{"formula": "PbSn2ZnS4", "sg": "Cm", "xc": "DFT-PBEsol", "remark": "doubtful", "mean electronic relative permittivity": 12.59, "long-wavelength refractive index (mean over directions)": 3.548}